r2SCAN meta-GGA predicts that a periodically ordered alloy containing 1 Al_Ga per 8 Ga lattice sites in GaN (space group P63mc) (hexagonal wurtzite, P3m1-symmetric Ga7AlN8 cell with no net charge, shear deformation in the (10-10)[-12-10] system, otherwise stress-free) has a ΔV/V0 at shear strain γ = 1.4% of 0.0 %, a ΔV/V0 at shear strain γ = 3.5% of 0.0 %, a ΔV/V0 at shear strain γ = 7% of -0.1 %, a ΔV/V0 at shear strain γ = 10.5% of -0.3 %, a ΔV/V0 at shear strain γ = 14% of -0.5 % and a ΔV/V0 at shear strain γ = 17.5% of -0.9 %.

one-shot HSE06 on r2SCAN+rVV10 orbitals and geometries gives a freestanding (100)-oriented nonpolar Pbcn ZrO2 thin film with a thickness of 6 cation layers (orientation given for a 5.0 × 5.6 × 5.2 Å bulk cell, each surface carrying 2 adsorbed H2O per 29 Å²) (remark: this method missed its lab check; the Pbcn crystal isn't quite a minimum; sensitive to the arrangement of H; the k-mesh can miss a band edge) an ionization energy (IE) from the bulk VBM to the mean vacuum level of the two faces of 6.99 eV.

transition-state theory on HSE06-D3(BJ)//r2SCAN+rVV10 predicts that the etch step (*O)2(*S)SiF + HCl(g) → (*O)2SiClF + *SH (HCl breaking the Si-S back bond; S in place of one of the site's O neighbours) on α-cristobalite SiO2(101) with 4.9 single silanols per nm² (1.63 nm² cell) (remark: r2SCAN+rVV10 missed its lab check on barriers) has a log10 of the reaction rate per free site in s⁻¹ from the gas phase at 1 Torr and 25 °C of -14.8, a log10 of the reaction rate per free site in s⁻¹ from the gas phase at 1 Torr and 250 °C of -7.3, a log10 of the reaction rate per free site in s⁻¹ from the gas phase at 1 Torr and 600 °C of -3.2, a base-10 logarithm of the first-order rate constant in s⁻¹ for reaction of the adsorbed reactant at 25 °C of -10.6, a base-10 logarithm of the first-order rate constant in s⁻¹ for reaction of the adsorbed reactant at 250 °C of -1.0 and a base-10 logarithm of the first-order rate constant in s⁻¹ for reaction of the adsorbed reactant at 600 °C of 4.0.

HISS gives Ge on Si's site next to a vacancy of N in beta-Si3N4 (space group P63/m) (on the N site with 3 Si neighbours at a mean 1.74 Å, net spin 0 μB at charge -1 and 1 μB at charge -2, in a metastable form at charge -1) a ΔQ (-1/-2) of 1.96 amu^½ Å and a peak atomic displacement for the -1/-2 charge-state pair of 0.21 angstrom.

r2SCAN-D4//ωB97X-D3(BJ) predicts that the gas-phase ion-pair dissociation e⁻ + RhBr(CO) → Rh(CO)⁺ + Br⁻ + e⁻ (remark: not checked against measurements) has a thermodynamic threshold energy at 0 K of 7.64 eV.

ωB97X-D3(BJ) gives gaseous TiF(OH)⁺ (doublet, cation of: fluoro(hydroxo)titanium) a charge on the Ti atom from Hirshfeld population analysis (HPA) of 1.24 e, a charge on the F atom from Hirshfeld population analysis (HPA) of -0.19 e, a Hirshfeld partial charge of the OH fragment of -0.04 e, a Hirshfeld atomic spin population of titanium of 1.00, a Hirshfeld atomic spin population of fluorine of 0.00 and a sum of Hirshfeld spin populations on O and H of the hydroxo ligand of -0.01.

rev-vdW-DF2 gives an ordered monolayer of the thiol C12H10S (R-SH → RS* + H*, R = biphenyl-4-yl, H* on a surface anion) on clean (001) surface of monoclinic WO3 (3.69 × 10¹⁴ molecules/cm², 2 per cell) (remark: not checked against measurements; protons moved, so the layer isn't quite the equation's product) a SAM formation energy per molecule vs the unfunctionalized surface and gas-phase precursor (negative if exothermic) of -1.40 eV and an areal reaction energy ΔE/A (uncoated surface and gas as reference, ΔE < 0 favorable) of -5.2 eV/nm².

DFT (PBEsol) gives P21/c Hf0.5Zr0.5O2 with 3.12% of the cations replaced by Ba, charge-balanced by O vacancies at 1.56% site concentration (epitaxially strained to the (001) plane of the polar phase at +3% biaxial strain, in its own lowest-energy orientation, single Zr16Hf15BaO63 SQS) (remark: not checked against measurements) a direction-averaged clamped-strain static permittivity of 20.3, a static permittivity normal to the film at fixed strain, with its long axis in the film's plane and its twofold axis in the film's plane of 22.0, a direction-averaged optical permittivity of 5.09, a minimum principal value of the static relative permittivity tensor at fixed strain of 17.4, an intermediate principal value of the clamped static dielectric tensor of 21.4 and a maximum principal static dielectric constant, strain-clamped of 22.1.